1. hydroxylated monoclinic HfO₂(1̄11), with 2.3 terminal OH and 2.3 bridging OH per nm², reaction O-H* + Si3H8 → O-SiH2(SiH3)* + SiH4 (first ligand exchange), slab area 1.31 nm² per cell: transition-state theory on rev-vdW-DF2//r2SCAN+rVV10 (remark: r2SCAN+rVV10 missed its lab check on barriers) log_10 k(300 °C) for barrier crossing by the adsorbed reactant (k in s⁻¹) 5.0, log_10 k(400 °C) for barrier crossing by the adsorbed reactant (k in s⁻¹) 6.1
2. α-cristobalite SiO₂(101) with 4.9 Q3 silanols (single Si-OH) per nm², reaction O-AlMe(OiPr)* + OH → O-Al(OH)(OiPr)* + Me (ligand's substitution by a radical; following O-H* + AlMe2(OiPr) → O-AlMe(OiPr)* + CH4; the grafted Al is bonded to one O and one OH of the surface), periodic surface cell, 1.63 nm²: transition-state theory on HSE06-D3(BJ)//r2SCAN+rVV10 (remark: not checked against measurements; a barrierless path may exist; an electron probably moves on adsorption; the saddle may be that of another motion; the surface has already gained unpaired spins) base-10 logarithm of the rate constant (s⁻¹) at 100 °C, with the adsorbed state as the initial state 7.1, base-10 logarithm of the rate constant (s⁻¹) at 200 °C, with the adsorbed state as the initial state 8.2, base-10 logarithm of the rate constant (s⁻¹) at 300 °C, with the adsorbed state as the initial state 9.0, base-10 logarithm of the rate constant (s⁻¹) at 400 °C, with the adsorbed state as the initial state 9.6